Simulation summary

Calculations on the etch step CH3Cl(g) → CH3 (on 1 N) + Cl (on 1 Si) (CH3Cl breaking its C-Cl bond) on bare (0001) face of beta-phase Si3N4 (1.50 nm² cell) with transition-state theory on HSE06-D3(BJ)//r2SCAN+rVV10 (remark: not checked against measurements; the surface is metastable, as it has a lower form) yield a log10 of the rate of passing over the activation barrier in s⁻¹ per available site, gas reactant at 1 Torr, 250 °C of 2.1, a log10 of the rate of passing over the activation barrier in s⁻¹ per available site, gas reactant at 1 Torr, 600 °C of 1.9, a log10(k/s⁻¹) from the adsorbed state at 25 °C of -5.1, a log10(k/s⁻¹) from the adsorbed state at 250 °C of 2.3 and a log10(k/s⁻¹) from the adsorbed state at 600 °C of 6.2.

Calculations on a single N atom interacting with a perfect free-standing monolayer of 1H-WS2 (at the transition state for passing through) with r2SCAN+rVV10 (remark: bonds of the sheet break open) yield a separation from the middle plane of the host sheet of 0.70 angstrom, a Bader charge on N of -1.28 e, a magnetic moment in the PAW sphere of N of 0.03 μB, a nearest-neighbor distance from guest N to sheet S of 1.70 angstrom, a nearest-neighbor distance from guest N to sheet W of 2.00 angstrom and a largest atomic shift in the 2D host lattice of 0.34 angstrom.

Calculations on a 5-layer stack of WSe2 in AbA CaC AbA BaB AbA stacking (sites lettered from the bottom, anions in capitals) with HSE06 on r2SCAN+rVV10 geometries (remark: not checked against measurements) yield a conduction band edge E_c at 0.53 of the Γ–K distance from the zone center, relative to the vacuum level on the upper side of -3.627 eV, a contribution of layer 1 from the bottom to the conduction band minimum of 7 %, a contribution of layer 2 from the bottom to the conduction band minimum of 24 %, a contribution of layer 3 from the bottom to the conduction band minimum of 31 %, a contribution of layer 4 from the bottom to the conduction band minimum of 27 % and a contribution of layer 5 from the bottom to the conduction band minimum of 10 %.

Calculations on bond scission in CH3CCH* yielding CH3CC* + H* on hexagonal MoSi2(10-11) terminated by Si atoms with optB88-vdW//rev-vdW-DF2 (remark: not checked against measurements) yield a Δ_rE for separately adsorbed species of 0.24 eV.

With r2SCAN+rVV10//rev-vdW-DF2, we obtain for the reaction Ru(C6H6)* + O* → Ru(cyclo[CCHCHCHCHCH])* + OH* on Ru(10-15) (remark: this method puts whole depositions too far uphill) a Δ_rE for separately adsorbed species of 0.36 eV.

With DD-PBE0 on HSE06 geometries, we obtain for F on a lattice site (F(C)) in cubic C [Fd-3m, cubic] (charge -1, spin 1, about C3v symmetry, nucleus: C with 4 C at 1.53 to 1.55 Å, 2.34 Å from the atom with the most spin, mean of 6 alike) a carbon-13 contact hyperfine coupling of 14.2 MHz, an axial component b of the carbon-13 hyperfine tensor (A∥ = a + 2b) of 1.54 MHz and a Voronoi spin population of the atom of 0.025 electrons.

With r2SCAN-D4//ωB97X-D3(BJ), we obtain for gaseous SeI2 (name: selenium diiodide) (remark: not checked against measurements; probably a little low, as the bonds to iodine come out too short) an electron affinity (vertical) of 1.56 eV and a vertical detachment energy of the anion of 3.20 eV.

With HSE06-D3(BJ)//r2SCAN+rVV10, we obtain for the etch step (*O)3SiF + H2O(g) → (*O)2SiF(OH) + *OH (H2O breaking the Si-O back bond) on amorphous SiO2 with 1.4 free OH per nm² (at the Si that starts bonded to F at 1.58, O at 1.62, O at 1.64 and O at 1.66 Å, whose 1.66 Å bond breaks, 1.45 nm² cell) (remark: one patch of a glass that a learned potential made; one site of one small amorphous model; the surface is metastable, as it has a lower form) a calculated electronic gap of the starting thin slab model, counting surface states of 6.88 eV, a highest occupied orbital energy of the initial slab on the absolute vacuum scale of -8.99 eV, a lowest unoccupied level of the slab relative to the vacuum level before reaction of -2.11 eV, a calculated band gap of the thin slab at the transition state, including surface states of 6.85 eV and a calculated bandgap of the thin slab with surface states in the adsorbed-product configuration of 7.04 eV.

With r2SCAN+rVV10 on rescaled rev-vdW-DF2 geometries, we obtain for Sn in place of one Mo atom 4.6 Å below the Mo(100) surface (remark: the same calculation in rev-vdW-DF2 missed its lab check on pure metals) a substitution energy E_sub (Sn from solid α-Sn, Mo to solid Mo) of 0.96 eV.

Calculations on the non-dissociated basal ⟨a⟩ screw dislocation in hexagonal AlN [P6_3mc, hexagonal] (Burgers vector 1/3⟨11-20⟩, line along ⟨11-20⟩, core structure: shuffle set, in the middle of a six-membered ring, dipole array with cores 15 Å apart) with r²SCAN (remark: not checked against measurements) yield a minimum bond angle at the core of 91 degrees, a maximum bond angle at the dislocation core of 133 degrees, a lower bound of the signed atomic volume change (Voronoi, vs. bulk) at the core of -1.5 % and a maximum Voronoi volumetric strain of an atom in the core, relative to bulk of 4.6 %.

Calculations on an MFM capacitor at V = 0 (film: Pca21 Hf0.5Zr0.5O2 (001), both electrodes: ZrN (111) with Zr termination) (8 cation planes thick, ordered alloy, rock-salt ZrN strained to fit the film, abrupt single-domain model, polarization counted from cubic fluorite) with spin-polarized r2SCAN+rVV10 on geometries relaxed without spin (remark: the same calculation in HSE06 missed its lab check; the electrode is strained by up to 6.7%; a band edge is near the Fermi level in r2SCAN+rVV10, so carriers may spill into the film) yield a Schottky barrier for electrons Φ_Bn (P away from the contact) of 0.87 eV, a Φ_n (P pointing toward the interface) of 0.17 eV, a depth of the valence-band maximum below the electrode Fermi level (P away from the interface) of 3.71 eV and a Schottky barrier for holes Φ_Bp (P toward the contact) of 4.41 eV.

With RPBE//rev-vdW-DF2, we obtain for the reaction H2* + I* → HI* + H* on Mo/N-terminated β-Mo2N(001) (remark: not checked against measurements) a Δ_rE for separately adsorbed species of 1.91 eV.